First-principles data

compound; case; theory; remark; mean ICOHP of the intact O–Hf back bonds before modification, for surface O bonded to 1 H of the added atoms [eV]; ⟨ICOHP⟩ of intact O–Hf backbonds, after modification, surface O with 1 added H [eV]
HBr/m-HfO₂(1̄11) at a coverage of 0.8 HBr per nm², starting from the clean surface; 1.31 nm² supercell; r2SCAN+rVV10; from a provisional projection; -7.00; -4.35